Calculated properties

When the reaction O-H* + Hf(MeCp)2Me(OMe) → O-Hf(MeCp)2(OMe)* + CH4 (Hf(MeCp)2Me(OMe) = methoxo(methyl)bis(methylcyclopentadienyl)hafnium) at a full inhibitor layer of ethanol (bound by EtOH + OH* → C2H5O* + H2O; 5.9 per nm²), less one molecule per cell, on amorphous HfO<sub>2</sub> film surface with an areal OH density of 6.7/nm² (1.19 nm² of surface per supercell) is calculated with ωB97M-V//r2SCAN+rVV10 (remark: not checked against measurements; a spectator ligand has slipped on or left its metal; one patch of a glass that a learned potential made), the E<sub>TS</sub> − E(separated reactants) is 1.54 eV, the E<sub>a</sub> from the adsorbed state is 2.64 eV, the TS energy on the inhibited surface relative to that on the uninhibited surface, each at its best site is 2.03 eV, the energy change of reaction from isolated reactants to adsorbed products is -0.40 eV and the ΔE<sub>rxn</sub> (separated reactants → separated products) is -0.40 eV.
We ran rev-vdW-DF2//r2SCAN+rVV10 on the reaction O-H* + Mn(EtCp)2 → O-Mn(EtCp)* + EtCpH (Mn(EtCp)2 = bis(ethylcyclopentadienyl)manganese) on amorphous SiO<sub>2</sub> film surface with an areal OH density of 4.1/nm² (1.45 nm² of surface per supercell) (remark: r2SCAN+rVV10 missed its lab check on barriers; one patch of a glass that a learned potential made; the gas's spin state is unsure; the slab has a lower form) and found that its E<sub>TS</sub> − E(separated reactants) is -0.64 eV.
When the reaction [C4H9S]* + Si(OH)(OtBu)3 → OH* + [C4H9S]Si(OtBu)3 (Si(OH)(OtBu)3 = tris(tert-butoxy)(hydroxy)silane) at a full inhibitor layer of butanethiol (bound by BuSH → C4H9S* + ½ H2; 5.7 per nm²), less one molecule per cell, on clean Ru(0001) (1.57 nm² of surface per supercell) is calculated with optB88-vdW//r2SCAN+rVV10 (remark: not checked against measurements; a surface atom is drawn up, over an unknown barrier; an inhibitor lifts off the surface, over an unknown barrier; from a constrained structure, not a true saddle), the E<sub>TS</sub> − E(separated reactants) is 5.96 eV and the E<sub>a</sub> from the adsorbed state is 7.00 eV.
When the reaction Ru(tmm)(CO)3 → Ru(tmm)(CO)2* + CO* (Ru(tmm)(CO)3 = tricarbonyl(trimethylenemethane)ruthenium) at a full inhibitor layer of 1-hexene (bound by BuCHCH2 → C6H11* + ½ H2; 2.7 per nm²) on clean Cu(111) (1.48 nm² of surface per supercell) is calculated with optB88-vdW//r2SCAN+rVV10 (remark: not checked against measurements; the inhibitors move aside, over an unknown barrier; the top may be a constrained point on the way into the layer), the E<sub>TS</sub> − E(separated reactants) is 0.20 eV and the TS energy on the inhibited surface relative to that on the uninhibited surface, each at its best site is 0.24 eV.
When the reaction Mo(CO)6 → Mo(CO)5* + CO* at a full inhibitor layer of 1-hexyne (bound by BuCCH → C6H9* + ½ H2; 5.6 per nm²) on bare TiN(100) surface (1.78 nm² of surface per supercell) is calculated with optB88-vdW//r2SCAN+rVV10 (remark: not checked against measurements; from a constrained structure, not a true saddle; the inhibitors move aside, over an unknown barrier), the E<sub>TS</sub> − E(separated reactants) is 3.82 eV and the TS energy on the inhibited surface relative to that on the uninhibited surface, each at its best site is 4.63 eV.
When the reaction [C4H9S]* + Ta(NMe2)5 → NMe2* + [C4H9S]Ta(NMe2)4 (Ta(NMe2)5 = pentakis(dimethylamido)tantalum) at a full inhibitor layer of butanethiol (bound by BuSH → C4H9S* + ½ H2; 6.1 per nm²), less one molecule per cell, on bare W(110) (1.48 nm² cell) is calculated with r2SCAN+rVV10 (remark: not checked against measurements; an inhibitor lifts off the surface, over an unknown barrier; from a constrained structure, not a true saddle; the reference layer relaxed to a lower form), the E<sub>TS</sub> − E(separated reactants) is 7.95 eV and the E<sub>a</sub> from the adsorbed state is 8.62 eV.
We ran optB88-vdW//r2SCAN+rVV10 on the reaction MoF6 → MoF4* + F* + F* at a full inhibitor layer of butylphosphonic acid (bound by BuPO3H2 → PC4H10O3* + ½ H2; 5.9 per nm²) on clean Mo(110) (1.54 nm² of surface per supercell) (remark: not checked against measurements; a higher saddle may lie on the way; an inhibitor lifts off the surface, over an unknown barrier; from a constrained structure, not a true saddle; includes a rearrangement of the surface; the inhibitors move aside, over an unknown barrier; the top may be a constrained point on the way into the layer) and found that its E<sub>TS</sub> − E(separated reactants) is 1.79 eV.
When the reaction C4H7O* + H2O → butanal + OH* at a full inhibitor layer of butanal (bound by butanal → C4H7O* + ½ H2; 6.1 per nm²) on clean Co(0001) (1.47 nm² of surface per supercell) is calculated with optB88-vdW//r2SCAN+rVV10 (remark: r2SCAN+rVV10 missed its lab check on layers' densities and losses; a higher saddle may lie on the way), the E<sub>TS</sub> − E(separated reactants) is 1.34 eV and the largest barrier from any local minimum along the path is 0.79 eV.
When the reaction N-H* + Mn(EtCp)2 → N-Mn(EtCp)* + EtCpH (Mn(EtCp)2 = bis(ethylcyclopentadienyl)manganese) on amorphous Si<sub>3</sub>N<sub>4</sub>, surface groups: 4.3 NH<sub>2</sub>/nm² + 4.3 NH/nm² (1.16 nm² of surface per supercell) is calculated with r2SCAN+rVV10 (remark: this method missed its lab check on barriers; its edge-sharing tetrahedra may be unusually reactive; one patch of a glass that a learned potential made; the gas's spin state is unsure; the slab has a lower form), the E<sub>TS</sub> − E(separated reactants) is -0.52 eV.
When the reaction O-H* + SiHCl3 → O-SiHCl2* + HCl on amorphous Al2O3 with 7.2 OH per nm² (1.11 nm² cell) is calculated with r2SCAN+rVV10 (remark: this method missed its lab check on barriers; a lower path may exist; an adduct forms first, over the path's highest saddle; one patch of a glass that a learned potential made; other bonds change too; the slab has a lower form), the transition-state energy (relative to the separated reactants, after an earlier step) is -0.91 eV.
When the reaction MoO2Cl2 → MoOCl2* + O* at a full inhibitor layer of aniline (bound by aniline → C6H6N* + ½ H2; 4.3 per nm²) on bare NiAl(110) surface (0.92 nm² of surface per supercell) is calculated with rev-vdW-DF2//r2SCAN+rVV10 (remark: not checked against measurements; from a constrained structure, not a true saddle; the inhibitors move aside, over an unknown barrier; the top may be a constrained point on the way into the layer), the E<sub>TS</sub> − E(separated reactants) is 1.02 eV and the TS energy on the inhibited surface relative to that on the uninhibited surface, each at its best site is 2.66 eV.